crystal	symmetry	functional	result
Ti2As (titanium arsenide)	I4/mmm, tetragonal	MS-B86bl	atomic volume 16.0 A^3/atom
Ta2NbS6 (tantalum niobium sulfide)	Cm, monoclinic	HSE06+D3(BJ)	calculated band-gap energy 0.00 eV